At the HSE06+D3 level, triclinic ordered AlTeBr0.25Cl0.25I0.5 (P1) shows a mass per unit volume of 3.684 g/cm3, an average nearest-neighbor distance of 2.439 Å, a lattice parameter a of 7.957 Å, a cell parameter along the b axis of 7.957 Å, a cell length c of 8.239 Å and an average nearest-neighbor distance for chlorine atoms of 2.102 Å. According to r2SCAN+rVV10, sulfur incorporated on the iodine sublattice in orthorhombic Sr2OI2 (Ibam) (1 out of 12) has a total magnetic moment per cell of 1 Bohr magnetons and a maximum local spin moment of 0.647 Bohr magnetons. At the DFT-r2SCAN level, tetragonal TiAgCuAl (110) (P4mm) (8.0 Å slab) shows a density of states N(E) averaged over approximately E_F ± 0.2 eV of 0.796 states/eV per atom. At the DFT-r2SCAN level, monoclinic Mg2Hg2PbGe3As8 (C2) shows an average volume per atom of 26.1 Å^3/atom. At the DFT-PBEsol level, aluminum incorporated on the germanium sublattice (4-fold site) in orthorhombic Sr2AgGa4Ge3 (C222) (1 out of 9) shows a substitution energy E_sub of -0.18 eV. According to DFT-r2SCAN, ScGe2 (C2/c) has a density of states N(E) averaged over approximately E_F ± 0.4 eV of 0.389 states/eV per atom. At the DFT-HSE06 level, antimony incorporated on the silicon sublattice (site 12 of 14) in rhombohedral ordered Ge0.125Si0.875 (R3m) (1 out of 42) shows a theoretical largest gap near E_F of 0.966 eV and a theoretical HOMO-LUMO gap of 0.000 eV. According to MACE-MPA-0 (machine-learned potential), tetragonal LaZn3Si (100) (I4mm) (8.3 Å slab) has a surface energy γ of 1.02 J m-2. According to BEEF-vdW, hexagonal CaAuAs (11-20) (P-6m2) (6.5 Å slab) (remark: doubtful: the k-mesh, or the interpolation on it, may be too coarse) has a density of states N(E) averaged over approximately E_F ± 0.2 eV of 0.242 states/eV per atom. At the DFT-r2SCAN level, Fe substituting for Co (next to 6 Co, 5 Ni and 1 Pd) in Co3PdNi4 (Pm) (1 in 12) shows a density of states N(E) averaged over approximately E_F ± 0.4 eV of 0.936 states/eV per atom, a degree of spin polarisation around E_F of -69.99 %, a total magnetic moment per cell of 36.47 Bohr magnetons and a maximum local spin moment of 3.120 Bohr magnetons. According to DFT-r2SCAN, monoclinic Sc2Pd2Pt2Zn3 (Cm) has an average distance from Pt to its 12 nearest neighbors of 2.812 Å and an average distance from Pd to its 12 nearest neighbors of 2.813 Å. At the DFT-PBEsol level, tetragonal CaAu2GaAl (100) (P4/nmm) (4.3 Å slab) shows a surface energy γ of 0.97 J m-2. At the SG4 level, lead incorporated on the titanium sublattice in MAX-phase Ti2GaN (1 out of 16) shows a density of states N(E) averaged over approximately E_F ± 0.4 eV of 0.456 states/eV per atom. At the DFT-r2SCAN level, a neutral vacant gold site in tetragonal NiAuZn6 (P4/mmm) (calculated in a cell of 32 atoms) shows a mean radial shift ⟨Δr⟩ of the defect's first neighbours (negative if inward) of -0.063 Å and a largest displacement magnitude among host-lattice atoms of 0.081 Å. At the r2SCAN+D3(BJ)-ATM level, triclinic Cd2CuP2O8 (001) (P-1) (6.5 Å slab) shows an ionization potential (IP) of 6.79 eV. According to DFT-PBEsol, trigonal CoPd (10-10) (P-3m1) (9.1 Å slab) has a work function Φ of 4.86 eV. According to DFT-PBEsol, rhombohedral NaLi4NBr2 (R-3m) (remark: without LO-TO splitting) has a top zone-centre optical mode of 669 cm-1. According to DFT-HSE06, Ge substituting for Al (site 5 of 5) in Ag3Al5 (P4mm) (1 in 20) has a substitution energy E_sub of 0.63 eV. At the DFT-r2SCAN level, InGaLu2O6 (C2/m) (remark: doubtful) shows a directional harmonic mean hole mass ⟨1/m_h*⟩⁻¹ of 2.992 mₑ. According to DFT-r2SCAN, Ni substituting for Mn in MnAl (P4/mmm) (12.5% Ni) has a density of states N(E) averaged over approximately E_F ± 0.4 eV of 0.503 states/eV per atom, a degree of spin polarisation around E_F of -33.42 %, a total magnetic moment per cell of 17.41 Bohr magnetons and a maximum local spin moment of 2.714 Bohr magnetons. According to DFT-r2SCAN, neutral interstitial fluorine in trigonal ordered Cd0.5Zn0.5S0.125Se0.875 (P3m1) (calculated in a cell of 48 atoms) (remark: doubtful) has a total magnetic moment per cell of 0.219 Bohr magnetons and a maximum local spin moment of 0.044 Bohr magnetons. At the DD-PBE0 level, Ga7AlSe7S (P3m1) shows a theoretical largest gap near E_F of 1.844 eV and a theoretical HOMO-LUMO gap of 1.844 eV. At the HISS level, cubic Mn3Rh (111) (Pm-3m) (4.1 Å slab) shows a work function Φ of 5.03 eV. At the TASK level, tetragonal Fe2PdNi2 (100) (P4/mbm) (10.1 Å slab) shows a density of states N(E) averaged over approximately E_F ± 0.2 eV of 0.532 states/eV per atom, a degree of spin polarisation around E_F of -53.50 % and a maximum local spin moment of 3.367 Bohr magnetons.